Calculated properties

- CdHgZnTe₃(100) in Imm2, orthorhombic, 6.7 Å film: DFT-r2SCAN surface energy 0.26 J/m2
- RuAl₂(100) in I4/mmm, tetragonal, 15.6 Å film: DFT-r2SCAN surface energy 2.72 J/m2
- CdZn4S5 in R3m, (11-20) surface, 7.7 Å film: DFT-PBEsol surface energy 0.43 J/m2
- MgHg₂(001) in C2/m, monoclinic, 6.8 Å film: DFT-PBE (remark: doubtful: it includes the strain energy of another functional's geometry) surface energy 0.95 J/m2
- GaAl₃As₃Sb(010) in Cm, monoclinic, 6.1 Å film: PET-OMAD-S (machine-learned potential) surface energy 0.71 J/m2
- orthorhombic LaScO3 in Pnma, (001) surface, 5.6 Å film: MACE-MPA-0+D3(BJ) (machine-learned potential) surface energy 1.45 J/m2
- BaBiO₂Br(100) in I4mm, tetragonal, 6.1 Å film: DFT-PBEsol surface energy 0.75 J/m2
- fcc Rh(110), 13.4 Å film: DFT-PBE (remark: doubtful: it includes the strain energy of another functional's geometry) surface energy 2.52 J/m2
- TiNbO4 in Cmmm, (010) surface, 10.2 Å film: DFT-r2SCAN (remark: doubtful: it includes the strain energy of another functional's geometry) surface energy 0.70 J/m2
- CaN₂(100) in I4/mmm, tetragonal, 8.9 Å film: PET-OMat-S (machine-learned potential) surface energy 0.55 J/m2
- CoNiSi₂(001) in P2₁, monoclinic, 13.3 Å film: DFT-PBEsol surface energy 1.52 J/m2
- SbAs(11-20) in R3m, rhombohedral, 14.2 Å film: r2SCAN+D4 (remark: doubtful: it includes the strain energy of another functional's geometry) surface energy 0.68 J/m2
- NaMo₃Se₃(0001) in P6₃/m, hexagonal, 6.7 Å film: DFT-PBEsol surface energy 1.08 J/m2
- ThSi₂(110) in I4₁/amd, tetragonal, 7.2 Å film: MACE-MPA-0 (machine-learned potential) surface energy 1.01 J/m2
- Sr4As2O in I4/mmm, (100) surface, 4.9 Å film: DFT-r2SCAN (remark: doubtful: it includes the strain energy of another functional's geometry) surface energy 0.63 J/m2
- GaAl₂Sb₃(11-20) in P3m1, trigonal, 8.7 Å film: DFT-PBE (remark: doubtful: it includes the strain energy of another functional's geometry) surface energy 0.53 J/m2
- CoAg(11-20) in P-6m2, hexagonal, 8.1 Å film: DFT-PBE surface energy 0.88 J/m2
- Ba₂Si(111) in Fm-3m, cubic, 18.5 Å film: DFT-r2SCAN surface energy 0.35 J/m2
- CaMgSi(010) in Pnma, orthorhombic, 4.4 Å film: PET-OMAD-S (machine-learned potential) surface energy 0.91 J/m2
- SrLaGe₄(11-20) in P6/mmm, hexagonal, 8.7 Å film: revPBE (remark: doubtful: it includes the strain energy of another functional's geometry) surface energy 0.36 J/m2
- Ge₆SiC(11-20) in P3m1, trigonal, 9.5 Å film: DFT-PBEsol surface energy 0.76 J/m2
- SnSe₂(110) in I-42d, tetragonal, 8.2 Å film: DFT-PBEsol surface energy 0.52 J/m2
- Hf₆C₅(110) in C2/m, monoclinic, 9.3 Å film: PET-OMAD-S (machine-learned potential) surface energy 2.60 J/m2
- In in Im-3m, (110) surface, 5.4 Å film: PET-OMat-S (machine-learned potential) surface energy 0.31 J/m2; vs experiment: In (I4/mmm): mean surface energy 0.63 J/m² (generally measured just below the melting point)
- NaMnSb(100) in P4/nmm, tetragonal, 6.5 Å film: DFT-PBEsol (remark: not the ground state) surface energy 0.54 J/m2
- KHgAs(11-20) in P6₃/mmc, hexagonal, 4.5 Å film: PET-MAD-S 1.6 (machine-learned potential) surface energy 0.36 J/m2
- VNbSe₄(001) in P2₁/c, monoclinic, 11.5 Å film: DFT-PBEsol surface energy 0.67 J/m2
- TaWMo₂Si₈(010) in Cmm2, orthorhombic, 11.8 Å film: DFT-PBE (remark: doubtful: it includes the strain energy of another functional's geometry) surface energy 2.23 J/m2
- Pb₄SnSe₅(11-20) in R-3m, rhombohedral, 8.7 Å film: DFT (LDA) (remark: doubtful: it includes the strain energy of another functional's geometry) surface energy 0.41 J/m2
- InGa2P3 in Cmc21, (110) surface, 3.9 Å film: DFT-PBEsol surface energy 0.58 J/m2
- RbFeCl₃(10-10) in P6₃/mmc, hexagonal, 12.2 Å film: DFT (LDA) (remark: doubtful: it includes the strain energy of another functional's geometry) surface energy 0.24 J/m2
- TiMoCo(010) in Ima2, orthorhombic, 11.7 Å film: EAM (force field) surface energy 2.08 J/m2